First-principles data

r²SCAN predicts that LiPd (P-6m2) has a calculated density of 6.86 g cm⁻³, a formation energy with respect to competing phases of -47 meV per atom, a cohesive energy of 3.25 eV per atom and a D(EF) of 0.27 per eV per atom.

r2SCAN+rVV10 gives Mg3ZrCd4 (P4/mmm) a calculated density of 6.20 g cm⁻³, a formation energy with respect to competing phases of 4 meV per atom, a cohesive energy of 2.22 eV per atom and a D(EF) of 0.33 per eV per atom.

r²SCAN predicts that Ce₃Bi₂S (Immm) has a calculated density of 7.51 g cm⁻³, a formation energy with respect to competing phases of 76 meV per atom, a cohesive energy of 4.74 eV per atom and a D(EF) of 0.53 per eV per atom.

r²SCAN predicts that ZrBe₁₆Ge₁₅As₃₂ (P-4) has a calculated density of 4.84 g cm⁻³, a formation energy with respect to competing phases of 31 meV per atom and a cohesive energy of 3.63 eV per atom.

r²SCAN predicts that iridium has a calculated density of 22.47 g cm⁻³, a cohesive energy of 7.12 eV per atom and a D(EF) of 0.873 per eV per atom. Experiment gives it a density of 22.5 g/cm³ (given as specific gravity) and a cohesive energy of 690 kJ/mol (heat of atomization at 298 K).

r²SCAN gives cubic barium zirconium oxide (Pm-3m) a calculated density of 6.16 g cm⁻³ and a formation energy with respect to competing phases of -53 meV per atom. Experimentally, it has a density of 6.26 g/cm³ (cubic, theoretical (X-ray) density).

r²SCAN predicts that HfRhSn (P-62m) has a calculated density of 11.89 g cm⁻³, a formation energy with respect to competing phases of 17 meV per atom, a cohesive energy of 5.78 eV per atom and a D(EF) of 0.25 per eV per atom.

r2SCAN+rVV10 predicts that LaSeS (P2₁/c) has a calculated density of 5.70 g cm⁻³, a formation energy with respect to competing phases of -17 meV per atom, a cohesive energy of 5.47 eV per atom and a D(EF) of 0.02 per eV per atom.

r²SCAN predicts that RuIr₂Si₂ (P-3m1) has a calculated density of 12.86 g cm⁻³, a formation energy with respect to competing phases of 35 meV per atom, a cohesive energy of 6.57 eV per atom and a D(EF) of 0.52 per eV per atom.

r2SCANh gives PbCu₁₆Hg₇Ge₈S₃₂ (Cm) a calculated density of 5.48 g cm⁻³ and a formation energy with respect to competing phases of 9 meV per atom.

optB86b-vdW predicts that CdI2-type zirconium(IV) telluride has a calculated density of 6.45 g cm⁻³, a formation energy with respect to competing phases of -51 meV per atom and a D(EF) of 0.32 per eV per atom. In the lab, it shows a density of 6.38 g/cm³.

r²SCAN gives CaZr₃N₄ (Pm-3m) a calculated density of 6.19 g cm⁻³, a formation energy with respect to competing phases of 63 meV per atom, a cohesive energy of 6.59 eV per atom and a D(EF) of 0.20 per eV per atom.

r2SCAN+rVV10 predicts that orthorhombic antiperovskite Ca₃SiO (Pnma) has a calculated density of 2.65 g cm⁻³, a formation energy with respect to competing phases of -30 meV per atom and a cohesive energy of 4.54 eV per atom.

r²SCAN gives La₃CoO₇ (Cmcm) a calculated density of 6.42 g cm⁻³, a formation energy with respect to competing phases of 74 meV per atom and a cohesive energy of 6.11 eV per atom.

r2SCAN0 gives Sr₁₆RuSi₇O₃₂ (P1) a calculated density of 4.70 g cm⁻³ and a formation energy with respect to competing phases of 34 meV per atom.

r2SCAN+rVV10 predicts that Ti₂CuSb₃ (P-4m2) has a calculated density of 7.44 g cm⁻³, a formation energy with respect to competing phases of 69 meV per atom, a cohesive energy of 4.07 eV per atom and a D(EF) of 0.60 per eV per atom.